DFT results

Calculations on polar orthorhombic (Pca21) ZrO2 with Tm on 6.25% of the cation sites and compensating vacancies on 1.56% of the O sites (stress-free, one quasi-random Zr30Tm2O63 cell, uniform polarization reversal through the tetragonal structure) with r²SCAN (remark: the same calculation in r2SCAN+rVV10 missed its lab check; real films switch at far lower fields) yield a forward intrinsic coercive field (maximum-slope estimate from the switching path) of 7.6 MV/cm and a theoretical intrinsic coercivity from the steepest slope of the polarization-reversal path, backward of 6.2 MV/cm.
With r²SCAN+rVV10, we obtain for the polar Pca2₁ phase of Hf₀.₇₅Zr₀.₂₅O₂ with 6.25 cat.% Gd and compensating vacancies on 1.56% of O sites (stress-free, one quasi-random Hf23Zr7Gd2O63 cell, uniform polarization reversal with oxygen crossing the cation planes, through Pbcm) (remark: this method missed its lab check; real films switch at far lower fields) a forward intrinsic coercive field (maximum-slope estimate from the switching path) of 17.9 MV/cm and a theoretical intrinsic coercivity from the steepest slope of the polarization-reversal path, backward of 16.9 MV/cm.
With r²SCAN, we obtain for the polar Pca2₁ phase of HfO₂ with 12.5 cat.% Y and compensating vacancies on 3.12% of O sites ((111) film at 0% biaxial strain, one quasi-random Hf28Y4O62 cell, uniform polarization reversal with oxygen crossing the cation planes, through Pbcm) (remark: the same calculation in r2SCAN+rVV10 missed its lab check; real films switch at far lower fields) a forward intrinsic coercive field (maximum-slope estimate from the switching path) of 24.7 MV/cm and a theoretical intrinsic coercivity from the steepest slope of the polarization-reversal path, backward of 30.2 MV/cm.
With r²SCAN+rVV10, we obtain for polar orthorhombic (Pca21) ZrO2 with uncompensated vacancies on 1.56% of the O sites ((111) film at -2% biaxial strain, Zr32O63 cell, uniform polarization reversal with oxygen crossing the cation planes, through Pbcm) (remark: this method missed its lab check; real films switch at far lower fields) a forward intrinsic coercive field (maximum-slope estimate from the switching path) of 12.1 MV/cm and a theoretical intrinsic coercivity from the steepest slope of the polarization-reversal path, backward of 12.1 MV/cm.
With DFT-LDA, we obtain for wurtzite AlN co-doped with Zn (16.7% of cation sites) and Si (16.7% of cation sites) ((0001) film at +3% biaxial strain, one quasi-random Al32Zn8Si8N48 cell, uniform polarization reversal through the layered hexagonal structure) (remark: the same calculation in r2SCAN+rVV10 missed its lab check; real films switch at far lower fields) a forward intrinsic coercive field (maximum-slope estimate from the switching path) of 28.6 MV/cm and a theoretical intrinsic coercivity from the steepest slope of the polarization-reversal path, backward of 28.7 MV/cm.
Calculations on wurtzite AlN co-doped with Ca (8.33% of cation sites) and Zr (8.33% of cation sites) ((0001) film at -1% biaxial strain, one quasi-random Al40Ca4Zr4N48 cell, uniform polarization reversal through the layered hexagonal structure) with GGA-PBEsol (remark: the same calculation in r2SCAN+rVV10 missed its lab check; real films switch at far lower fields) yield a forward intrinsic coercive field (maximum-slope estimate from the switching path) of 32.2 MV/cm and a theoretical intrinsic coercivity from the steepest slope of the polarization-reversal path, backward of 30.9 MV/cm.
Calculations on Ca,O-codoped wurtzite AlN with 2.08% of the cation sites occupied by Ca and 2.08% of the anion sites by O (stress-free, one quasi-random Al47CaN47O cell, uniform polarization reversal through the layered hexagonal structure) with r²SCAN (remark: the same calculation in r2SCAN+rVV10 missed its lab check; real films switch at far lower fields) yield a forward intrinsic coercive field (maximum-slope estimate from the switching path) of 31.4 MV/cm and a theoretical intrinsic coercivity from the steepest slope of the polarization-reversal path, backward of 31.4 MV/cm.
With GGA-PBEsol, we obtain for wurtzite AlN with Li on 4.17% of the cation sites and Ta on 4.17% of the cation sites (stress-free, one quasi-random Al44Li2Ta2N48 cell, uniform polarization reversal through the layered hexagonal structure) (remark: the same calculation in r2SCAN+rVV10 missed its lab check; real films switch at far lower fields) a forward intrinsic coercive field (maximum-slope estimate from the switching path) of 19.3 MV/cm and a theoretical intrinsic coercivity from the steepest slope of the polarization-reversal path, backward of 17.9 MV/cm.
With r²SCAN+rVV10, we obtain for Hf₀.₅Zr₀.₅O₂:(Ca,Ta) in the polar Pca2₁ phase, on 6.25% and 12.5% of cation sites respectively (stress-free, one quasi-random Hf13Zr13Ta4Ca2O64 cell, uniform polarization reversal with oxygen crossing the cation planes, through Pbcm) (remark: this method missed its lab check; real films switch at far lower fields) a forward intrinsic coercive field (maximum-slope estimate from the switching path) of 16.9 MV/cm and a theoretical intrinsic coercivity from the steepest slope of the polarization-reversal path, backward of 19.7 MV/cm.
Calculations on wurtzite GaN with Zn on 12.5% of the cation sites and W on 4.17% of the cation sites (stress-free, one quasi-random Ga40Zn6W2N48 cell, uniform polarization reversal through the layered hexagonal structure) with r²SCAN (remark: the same calculation in r2SCAN+rVV10 missed its lab check; real films switch at far lower fields) yield a forward intrinsic coercive field (maximum-slope estimate from the switching path) of 30.5 MV/cm and a theoretical intrinsic coercivity from the steepest slope of the polarization-reversal path, backward of 30.9 MV/cm.
Calculations on HfO₂:(Sc,V) in the polar Pca2₁ phase, on 3.12% and 3.12% of cation sites respectively (stress-free, one quasi-random Hf30ScVO64 cell, uniform polarization reversal through the tetragonal structure) with r²SCAN+rVV10 (remark: this method missed its lab check; real films switch at far lower fields) yield a forward intrinsic coercive field (maximum-slope estimate from the switching path) of 16.0 MV/cm and a theoretical intrinsic coercivity from the steepest slope of the polarization-reversal path, backward of 15.8 MV/cm.
Calculations on wurtzite AlN co-doped with In (12.5% of cation sites) and Y (12.5% of cation sites) (stress-free, one quasi-random Al36In6Y6N48 cell, uniform polarization reversal through the layered hexagonal structure) with GGA-PBEsol (remark: the same calculation in r2SCAN+rVV10 missed its lab check; real films switch at far lower fields) yield a forward intrinsic coercive field (maximum-slope estimate from the switching path) of 25.4 MV/cm and a theoretical intrinsic coercivity from the steepest slope of the polarization-reversal path, backward of 25.2 MV/cm.
With DFT-LDA, we obtain for HfO₂:(Y,Ta) in the polar Pca2₁ phase, on 6.25% and 6.25% of cation sites respectively ((001) film at +2% biaxial strain, one quasi-random Hf28Y2Ta2O64 cell, uniform polarization reversal with oxygen crossing the cation planes, through Pbcm) (remark: the same calculation in r2SCAN+rVV10 missed its lab check; real films switch at far lower fields) a forward intrinsic coercive field (maximum-slope estimate from the switching path) of 16.7 MV/cm and a theoretical intrinsic coercivity from the steepest slope of the polarization-reversal path, backward of 17.0 MV/cm.
Calculations on the polar Pca2₁ phase of Hf₀.₅Zr₀.₅O₂ with 6.25 cat.% Er and compensating vacancies on 1.56% of O sites ((111) film at +2% biaxial strain, one quasi-random Hf15Zr15Er2O63 cell, uniform polarization reversal with oxygen crossing the cation planes, through Pbcm) with r²SCAN+rVV10 (remark: this method missed its lab check; real films switch at far lower fields) yield a forward intrinsic coercive field (maximum-slope estimate from the switching path) of 18.6 MV/cm and a theoretical intrinsic coercivity from the steepest slope of the polarization-reversal path, backward of 17.3 MV/cm.
With DFT-LDA, we obtain for polar orthorhombic (Pca21) ZrO2 with Y on 6.25% of the cation sites and W on 3.12% of the cation sites (stress-free, one quasi-random Zr29Y2WO64 cell, uniform polarization reversal with oxygen crossing the cation planes, through Pbcm) (remark: the same calculation in r2SCAN+rVV10 missed its lab check; real films switch at far lower fields) a forward intrinsic coercive field (maximum-slope estimate from the switching path) of 14.7 MV/cm and a theoretical intrinsic coercivity from the steepest slope of the polarization-reversal path, backward of 14.7 MV/cm.
Calculations on polar orthorhombic (Pca21) Hf0.5Zr0.5O2 with uncompensated vacancies on 1.56% of the O sites ((001) film at +2% biaxial strain, one quasi-random Hf16Zr16O63 cell, uniform polarization reversal with the polar and spacer layers swapping roles) with r²SCAN+rVV10 (remark: this method missed its lab check; the path passes a structure below both polar states; real films switch at far lower fields) yield a forward intrinsic coercive field (maximum-slope estimate from the switching path) of 25.5 MV/cm and a theoretical intrinsic coercivity from the steepest slope of the polarization-reversal path, backward of 21.1 MV/cm.
Calculations on La,H-codoped polar orthorhombic Hf₀.₅Zr₀.₅O₂ (Pca2₁) with La on 6.25% of cation sites and H on 3.12% of anion sites (stress-free, one quasi-random Hf15Zr15La2O62H2 cell, uniform polarization reversal with oxygen crossing the cation planes, through Pbcm) with DFT-LDA (remark: the same calculation in r2SCAN+rVV10 missed its lab check; real films switch at far lower fields) yield a forward intrinsic coercive field (maximum-slope estimate from the switching path) of 16.4 MV/cm and a theoretical intrinsic coercivity from the steepest slope of the polarization-reversal path, backward of 16.2 MV/cm.
Calculations on HfO₂:(La,V) in the polar Pca2₁ phase, on 6.25% and 6.25% of cation sites respectively (stress-free, one quasi-random Hf28La2V2O64 cell, uniform polarization reversal with the polar and spacer layers swapping roles) with r²SCAN+rVV10 (remark: this method missed its lab check; another path to the same state is lower; real films switch at far lower fields) yield a forward intrinsic coercive field (maximum-slope estimate from the switching path) of 8.8 MV/cm and a theoretical intrinsic coercivity from the steepest slope of the polarization-reversal path, backward of 9.2 MV/cm.
With GGA-PBEsol, we obtain for the polar Pca2₁ phase of HfO₂ with 6.25 cat.% In and compensating vacancies on 1.56% of O sites ((111) film at -2% biaxial strain, one quasi-random Hf30In2O63 cell, uniform polarization reversal with oxygen crossing the cation planes, through Pbcm) (remark: the same calculation in r2SCAN+rVV10 missed its lab check; real films switch at far lower fields) a forward intrinsic coercive field (maximum-slope estimate from the switching path) of 22.0 MV/cm and a theoretical intrinsic coercivity from the steepest slope of the polarization-reversal path, backward of 19.2 MV/cm.
Calculations on the polar Pca2₁ phase of ZrO₂ with 6.25 cat.% Lu and compensating vacancies on 1.56% of O sites ((111) film at 0% biaxial strain, one quasi-random Zr30Lu2O63 cell, uniform polarization reversal with oxygen crossing the cation planes, through Pbcm) with DFT-LDA (remark: the same calculation in r2SCAN+rVV10 missed its lab check; real films switch at far lower fields) yield a forward intrinsic coercive field (maximum-slope estimate from the switching path) of 17.1 MV/cm and a theoretical intrinsic coercivity from the steepest slope of the polarization-reversal path, backward of 15.9 MV/cm.
With r²SCAN, we obtain for Hf₀.₅Zr₀.₅O₂ (Pca2₁) doped with Ce at 12.5% of the cation sublattice ((111) film at +2% biaxial strain, one quasi-random Hf14Zr14Ce4O64 cell, uniform polarization reversal with oxygen crossing the cation planes, through Pbcm) (remark: the same calculation in r2SCAN+rVV10 missed its lab check; real films switch at far lower fields) a forward intrinsic coercive field (maximum-slope estimate from the switching path) of 15.4 MV/cm and a theoretical intrinsic coercivity from the steepest slope of the polarization-reversal path, backward of 15.7 MV/cm.
With GGA-PBEsol, we obtain for Ga-substituted wurtzite Zn₀.₆₇Mg₀.₃₃O (cation-site fraction 4.17%) with compensating cation vacancies (cation-site fraction 2.08%) (stress-free, one quasi-random Zn29Mg16Ga2O48 cell, uniform polarization reversal through the layered hexagonal structure) (remark: the same calculation in r2SCAN+rVV10 missed its lab check; real films switch at far lower fields) a forward intrinsic coercive field (maximum-slope estimate from the switching path) of 10.8 MV/cm and a theoretical intrinsic coercivity from the steepest slope of the polarization-reversal path, backward of 9.8 MV/cm.
Calculations on ZrO₂:(Ba,W) in the polar Pca2₁ phase, on 3.12% and 3.12% of cation sites respectively (stress-free, one quasi-random Zr30BaWO64 cell, uniform polarization reversal with oxygen crossing the cation planes, through Pbcm) with GGA-PBEsol (remark: the same calculation in r2SCAN+rVV10 missed its lab check; real films switch at far lower fields) yield a forward intrinsic coercive field (maximum-slope estimate from the switching path) of 13.8 MV/cm and a theoretical intrinsic coercivity from the steepest slope of the polarization-reversal path, backward of 16.1 MV/cm.
Calculations on V,N-codoped polar orthorhombic ZrO₂ (Pca2₁) with V on 3.12% of cation sites and N on 1.56% of anion sites (stress-free, one quasi-random Zr31VO63N cell, uniform polarization reversal with the polar and spacer layers swapping roles) with DFT-LDA (remark: the same calculation in r2SCAN+rVV10 missed its lab check; real films switch at far lower fields) yield a forward intrinsic coercive field (maximum-slope estimate from the switching path) of 9.7 MV/cm and a theoretical intrinsic coercivity from the steepest slope of the polarization-reversal path, backward of 8.3 MV/cm.
Calculations on Ta,N-codoped polar orthorhombic Hf₀.₅Zr₀.₅O₂ (Pca2₁) with Ta on 12.5% of cation sites and N on 6.25% of anion sites (stress-free, one quasi-random Hf14Zr14Ta4O60N4 cell, uniform polarization reversal through the tetragonal structure) with r²SCAN+rVV10 (remark: this method missed its lab check; the tetragonal structure is distorted; real films switch at far lower fields) yield a forward intrinsic coercive field (maximum-slope estimate from the switching path) of 14.6 MV/cm and a theoretical intrinsic coercivity from the steepest slope of the polarization-reversal path, backward of 14.4 MV/cm.
Calculations on wurtzite AlN co-doped with Be (25% of cation sites) and Hf (25% of cation sites) (stress-free, one quasi-random Al24Be12Hf12N48 cell, uniform polarization reversal through the layered hexagonal structure) with r²SCAN+rVV10 (remark: this method missed its lab check; real films switch at far lower fields) yield a forward intrinsic coercive field (maximum-slope estimate from the switching path) of 16.5 MV/cm and a theoretical intrinsic coercivity from the steepest slope of the polarization-reversal path, backward of 14.3 MV/cm.
With r²SCAN+rVV10, we obtain for wurtzite AlN co-doped with In (12.5% of cation sites) and Gd (12.5% of cation sites) (stress-free, one quasi-random Al36In6Gd6N48 cell, uniform polarization reversal through the layered hexagonal structure) (remark: this method missed its lab check; real films switch at far lower fields) a forward intrinsic coercive field (maximum-slope estimate from the switching path) of 30.7 MV/cm and a theoretical intrinsic coercivity from the steepest slope of the polarization-reversal path, backward of 30.4 MV/cm.
Calculations on the polar Pca2₁ phase of ZrO₂ with 6.25 cat.% Ga and compensating vacancies on 1.56% of O sites ((001) film at -1% biaxial strain, one quasi-random Zr30Ga2O63 cell, uniform polarization reversal with oxygen crossing the cation planes, through Pbcm) with r²SCAN+rVV10 (remark: this method missed its lab check; real films switch at far lower fields) yield a forward intrinsic coercive field (maximum-slope estimate from the switching path) of 14.3 MV/cm and a theoretical intrinsic coercivity from the steepest slope of the polarization-reversal path, backward of 11.6 MV/cm.
Calculations on wurtzite AlN co-doped with In (4.17% of cation sites) and La (4.17% of cation sites) (stress-free, one quasi-random Al44In2La2N48 cell, uniform polarization reversal through the layered hexagonal structure) with DFT-LDA (remark: the same calculation in r2SCAN+rVV10 missed its lab check; real films switch at far lower fields) yield a forward intrinsic coercive field (maximum-slope estimate from the switching path) of 29.8 MV/cm and a theoretical intrinsic coercivity from the steepest slope of the polarization-reversal path, backward of 29.4 MV/cm.
With r²SCAN+rVV10, we obtain for HfO₂:(Sr,Mo) in the polar Pca2₁ phase, on 3.12% and 3.12% of cation sites respectively (stress-free, one quasi-random Hf30SrMoO64 cell, uniform polarization reversal with oxygen crossing the cation planes, through Pbcm) (remark: this method missed its lab check; real films switch at far lower fields) a forward intrinsic coercive field (maximum-slope estimate from the switching path) of 17.7 MV/cm and a theoretical intrinsic coercivity from the steepest slope of the polarization-reversal path, backward of 19.1 MV/cm.
With r²SCAN, we obtain for wurtzite ZnO doped with 25% Be on the cation sites ((0001) film at +3% biaxial strain, one quasi-random Zn36Be12O48 cell, uniform polarization reversal through the layered hexagonal structure) (remark: the same calculation in r2SCAN+rVV10 missed its lab check; real films switch at far lower fields) a forward intrinsic coercive field (maximum-slope estimate from the switching path) of 22.0 MV/cm and a theoretical intrinsic coercivity from the steepest slope of the polarization-reversal path, backward of 23.6 MV/cm.
With r²SCAN, we obtain for wurtzite GaN co-doped with Mg (12.5% of cation sites) and Mo (4.17% of cation sites) (stress-free, one quasi-random Ga40Mg6Mo2N48 cell, uniform polarization reversal through the layered hexagonal structure) (remark: the same calculation in r2SCAN+rVV10 missed its lab check; real films switch at far lower fields) a forward intrinsic coercive field (maximum-slope estimate from the switching path) of 30.9 MV/cm and a theoretical intrinsic coercivity from the steepest slope of the polarization-reversal path, backward of 31.4 MV/cm.